{"formula": "stannite-type copper manganese tin sulfide", "case": "point defect Ni_{Cu}, substituted fraction x = 1/8", "xc": "SevenNet-l3i5 (machine-learned potential)", "substitution energy E_sub [eV]": 0.25}
{"formula": "BrCa2ClH2", "sg": "P4mm", "case": "point defect Se_{Cl}, substituted fraction x = 1/4", "xc": "HSE06", "calculated max. energy gap near EF [eV]": 2.821, "calculated energy of the lowest unoccupied state relative to the highest occupied state [eV]": 1.009, "net spin magnetisation per cell [μ_B]": 0.999, "maximum local spin moment [μ_B]": 0.457}
{"formula": "Y2Sc4AlGaN8", "sg": "Cmmm", "xc": "PBEsol", "remark": "doubtful: the cell and its end members may not have kept one structure", "ΔE_mix vs. I4/mmm YSc2AlN4 and I4/mmm YSc2GaN4 [meV/atom]": -3.027}
{"formula": "GeHfO8Zr2", "sg": "Pm", "case": "point defect Ga_{Zr} (site 1 of 2), substituted fraction x = 1/4", "xc": "MACE-MPA-0 (machine-learned potential)", "remark": "doubtful", "substitution energy E_sub [eV]": 5.92}
{"formula": "zinc(II) fluoride", "case": "slab model of the (001) surface, ≈8 Å thick, Zn → Mg substitution at the outermost Zn sites", "xc": "HSE06@PBE", "calculated lowest direct bandgap [eV]": 6.937}
{"formula": "MoNaO2", "sg": "R-3m", "case": "(11-20) surface plane, 5.6 Å thick film", "xc": "LDA", "remark": "doubtful: it includes the strain energy of another functional's geometry", "surface energy γ [J m⁻²]": 1.32}
{"formula": "yttrium orthocobaltite", "sg": "R-3c", "xc": "LDA", "remark": "doubtful", "calculated lowest direct bandgap [eV]": 0.347}
{"formula": "antifluorite dipotassium monoxide", "case": "(1 1 0) surface plane, 11.2 Å thick film", "xc": "PBE", "VBM depth below vacuum [eV]": 2.50}
{"formula": "CuS2Zn", "sg": "P-4m2", "case": "point defect In_{Zn}, 12.5% In substitution", "xc": "PBE", "mean density of states in a window of roughly ±0.4 eV centred on EF [states/eV per atom]": 0.574}
{"formula": "FeNi", "sg": "P-6m2", "case": "(11-20) surface plane, 4.9 Å thick film", "xc": "PBE", "mean density of states in a window of roughly ±0.2 eV centred on EF [states/eV per atom]": 0.926, "maximum local spin moment [μ_B]": 3.062}
{"formula": "ordered Sn0.25Si0.25Ge0.5", "sg": "Pm", "case": "point defect Co_{Si} (site 1 of 3), substituted fraction x = 1/6", "xc": "PBE", "mean density of states in a window of roughly ±0.4 eV centred on EF [states/eV per atom]": 0.253}
{"formula": "Hf4Co7Ge6", "sg": "Im-3m", "case": "neutral Hf vacancy, 34-atom cell, from the pure elements", "xc": "PBEsol", "formation enthalpy [eV]": 3.34}
{"formula": "Co3Re", "sg": "Imm2", "xc": "PET-OMat-S (machine-learned potential)", "heat of formation [eV/atom]": 0.08}
{"formula": "Li2HfF6", "sg": "P-31m", "xc": "PBE", "remark": "doubtful: it includes the strain energy of another functional's geometry", "heat of formation [eV/atom]": -3.52}
{"formula": "MoNbS4", "sg": "Cm", "case": "free-standing 2D crystal, 2 ML", "xc": "r2SCAN+rVV10", "WF [eV]": 6.23}
{"formula": "iron(III) oxychloride", "sg": "Pmmn", "case": "free-standing 2D crystal, 2 ML", "xc": "LDA+U", "net spin moment [Bohr magnetons per atom]": 1.67}
{"formula": "ordered Ba1.5Sr0.5ScNbO6", "sg": "P4mm", "xc": "MACE-MPA-0 (machine-learned potential)", "highest zone-center phonon frequency of the computed cell [cm^-1]": 780.1}
{"formula": "Pb3SSeTe", "sg": "P3m1", "xc": "r²SCAN", "CBM effective mass [mₑ]": 0.15}
{"formula": "Fe3PtPd2", "sg": "P4/mmm", "case": "(110) surface, 5.8 Å film", "xc": "PBE", "mean density of states in a window of roughly ±0.2 eV centred on EF [states/eV per atom]": 0.953, "spin polarisation near the Fermi level [%]": -71.30, "maximum local spin moment [μ_B]": 3.190}
{"formula": "ordered Hf0.5Ti0.5N", "sg": "P-6m2", "case": "(11-20) surface plane, 6.1 Å thick film", "xc": "MACE-MPA-0 (machine-learned potential)", "surface energy γ [J m⁻²]": 2.33}
{"formula": "ClFLi2", "sg": "P4/mmm", "xc": "LDA", "remark": "doubtful: the cells may differ in a second way, such as a distortion that only some of them made, so their differences needn't come from the stated change", "calculated energy band gap [eV]": 6.11}
{"formula": "aluminium arsenide", "case": "slab model of the (110) surface, film thickness ~14 Å", "xc": "PBE", "electron affinity (EA) [eV]": 4.42}
{"formula": "ordered In0.25Ga0.75Sb", "sg": "R3m", "case": "point defect Se_{Sb} (site 2 of 4), substituted fraction x = 1/16", "xc": "r2SCAN+SOC", "remark": "doubtful: it includes the strain energy of another functional's geometry", "substitution energy E_sub [eV]": 0.04}
{"formula": "orthorhombic magnesium silicon nitride", "case": "(1 0 0) surface plane, 13.2 Å thick film", "xc": "PBEsol", "surface energy γ [J m⁻²]": 2.04}